Simulation summary

Q: What does PET-OMATPES, in a cluster expansion on structures that the potential relaxed and DFT didn't give for LiMnPdGe (F-43m, No. 216) (pair: Li Mn)?
A: The order–disorder transition temperature from an MLIP-based cluster expansion is 484 K, the complete disordering temperature (MLIP-based cluster expansion) is 2871 K, the antisite concentration at 1000 K from a cluster expansion fitted to a machine-learned potential is 35 % and the chemical ordering energy from a cluster expansion fitted to a machine-learning potential is 14 meV atom⁻¹.

Q: What does PET-MAD, in a cluster expansion on structures that the potential relaxed and DFT didn't give for KRe3O2N4 (Amm2, No. 38) (pair: N O)?
A: The order–disorder transition temperature from an MLIP-based cluster expansion is 603 K, the complete disordering temperature (MLIP-based cluster expansion) is 629 K, the antisite concentration at 1000 K from a cluster expansion fitted to a machine-learned potential is 66.7 % and the chemical ordering energy from a cluster expansion fitted to a machine-learning potential is 34 meV atom⁻¹.

Q: What does PET-MAD, in a cluster expansion on structures that the potential relaxed and DFT didn't give for LiAlSiO4 (I-4) (pair: Al Si)?
A: The order–disorder transition temperature from an MLIP-based cluster expansion is 3205 K, the antisite concentration at 1000 K from a cluster expansion fitted to a machine-learned potential is 0.0 % and the chemical ordering energy from a cluster expansion fitted to a machine-learning potential is 66 meV atom⁻¹.

Task: estimate the PET-MAD, in a cluster expansion on structures that the potential relaxed and DFT didn't result for Bi2SnTe4 (R-3m, No. 166) (pair: Bi Sn).
Answer: order–disorder transition temperature from an MLIP-based cluster expansion 374 K, complete disordering temperature (MLIP-based cluster expansion) 1392 K, antisite concentration at 1000 K from a cluster expansion fitted to a machine-learned potential 56.5 % and chemical ordering energy from a cluster expansion fitted to a machine-learning potential 10 meV atom⁻¹

Q: What does PET-MAD, in a cluster expansion on structures that the potential relaxed and DFT didn't give for Y2AlSi2 (Immm, No. 71) (pair: Al Si) (remark: or higher)?
A: The order–disorder transition temperature from an MLIP-based cluster expansion is 4000 K and the complete disordering temperature (MLIP-based cluster expansion) is 4000 K.